First-principles data

crystal  space group  system  functional  remark  result
clean (110) face of GaAs  -  reaction Bi (adatom) + As (top layer) → Bi (top layer) + As (adatom) (an adatom's exchange into the top layer), 1.35 nm² cell  HSE06-D3(BJ)//r²SCAN+rVV10  not checked against measurements; a lower path may exist  activation energy 1.57 eV; Ea,rev 0.73 eV
substitutional Cu (Ni site) at the (110) twin boundary of NiSi in the MnP structure  -  2.94 solute atoms per nm²  DFT-r2SCAN  -  nearest-neighbor Cu-Si distance (shortest) 2.36 Å; nearest-neighbor Cu-Ni distance (shortest) 2.63 Å; Bader charge qB of the Cu impurity -0.12 e; grain boundary expansion relative to the clean boundary, measured along the boundary normal 0.06 Å
Tl  P63/mmc  -  PBEsol + Boltzmann transport with electron-phonon scattering  -  ρph along the a axis at 295 K 17.0 μΩ-cm; c-axis phonon-limited resistivity at 295 K 11.9 μΩ-cm; 295 K lattice-scattering resistivity ρph (harmonic mean over the three principal axes) 14.9 μΩ-cm; electron mean free path λ at 295 K, from the ρλ product and the phonon-limited resistivity 7.10 nm
gas-phase abstraction Si(CH3)3(N(CH3)2) + CH3 → Si(CH2)(CH3)2(N(CH3)2) + CH4  -  -  r²SCAN-D4//ωB97X-D3(BJ)  -  enthalpy of reaction at 298 K -16.6 kJ/mol
Cu2O(100) with 5.6×10¹⁴ cm⁻² bridging OH (copper native oxide model)  -  reaction O-[C6H11]* + Hf(NMe2)4 → O-Hf(NMe2)3* + [C6H11]NMe2 (Hf(NMe2)4 = tetrakis(dimethylamido)hafnium) at a full inhibitor layer of 3-hexyne (bound by hexyne + H* → C6H11*; 2.8 per nm²), less one molecule per cell,, 1.43 nm² cell  r²SCAN+rVV10  an unconfirmed saddle  reacting C···N separation at the transition state 1.35 Å; reacting Hf···O separation at the transition state 1.92 Å; reacting C···O separation at the transition state 2.01 Å; reacting Hf···N separation at the transition state 3.27 Å
a-In–Ga–Zn–O with cation ratio In:Ga:Zn = 3:1:1  -  O atom (bonded to 3 In; to 3 In and 1 Zn without the defect; 3.12 Å from the defect) at an O vacancy (charge 0; the missing O was bonded to 2 In and 1 Zn; nearest metals In at 1.3 Å, In at 2.2 Å, Zn at 2.8 Å, Ga at 3.2 Å and In at 3.5 Å)  DFT-r2SCAN  such values missed their lab check; a learned potential made the glass; includes a lasting rearrangement of the glass  ¹⁷O quadrupolar coupling constant C_Q 4.04 MHz; quadrupolar asymmetry 0.70
4H-SiC  P63mc  P incorporated on the Si sublattice adjacent to F incorporated on the C sublattice, in its lowest form at each charge  DFT-HSE06  not checked against measurements  hydrostatic strain-induced shift in formation energy for charge state q = 0 at ΔV/V = -1.5% 117 meV; hydrostatic strain-induced shift in formation energy for charge state q = 0 at ΔV/V = +1.5% -122 meV; strain-induced shift in formation energy for the lowest-energy defect orientation, uniaxial stress along [100], +1% strain, q = 0 -77 meV
alpha-Ge  -  substitutional Au atom, net spin 1 μB at charge 0 and 0 μB at charge -1  DFT-HSE06  the spin is unsure; such values missed their lab check  FWHM at 0 K of the luminescence from electron capture by a centre of charge 0 0.08 eV; FWHM at 0 K of the luminescence from hole capture by a centre of charge -1 0.03 eV
reaction chain-C6* → 2 CCC* on Al-terminated θ-CuAl2(001)  -  chain-C6: a chain of bare carbon atoms  harmonic transition-state theory on rev-vdW-DF2  this method missed its lab check on barriers; a much lower path may exist  log10 k_fwd (s⁻¹) at 200 °C -4.5; log10 k_fwd (s⁻¹) at 300 °C -1.6; log10 k_fwd (s⁻¹) at 400 °C 0.5
amorphous Si2N2O (1.7 NH2/nm², 3.4 OH/nm², 3.4 NH/nm²)  -  reaction PH3 → PH2* + H* (with the H going to the surface's N or O, opening one of the surface's Si-N bonds), 1.18 nm² cell  r²SCAN+rVV10  not checked against measurements; its edge-sharing tetrahedra may be unusually reactive; one patch of a glass that a learned potential made; the slab has a lower form  reaction energy from the separated reactants to the adsorbed products 0.18 eV
H/Pt(111) with 3.7 H atoms nm⁻² adsorbed on the originally clean surface  -  0.80 nm² cell  r²SCAN+rVV10  r2SCAN+rVV10's magnetism here may be an artefact  mean net atomic charge (Bader) before modification, surface Pt that gains 1 added H neighbours -0.06 e; avg. Bader partial charge, surface Pt carrying 1 added H, after modification -0.02 e; dbb(Pt–Pt), mean over intact back bonds, before modification, surface Pt bonded to 1 added H 2.782 Å; average backbond length to Pt after the modification for surface Pt bound to 1 of the added H (intact backbonds only) 2.804 Å
clean Si(100)-p(2×2) buckled-dimer surface after addition of 0.8 HF per nm²  -  recoil ejection of F from the surface, kick along the outward normal to the F atom, which has 1 F-Si bond to the surface and is outermost, 1.18 nm² cell at 0 K  DFT-r2SCAN  this method missed its lab check on differences between elements' cohesive energies  energy cost of removing a neutral fluorine atom with all atomic positions fixed 5.79 eV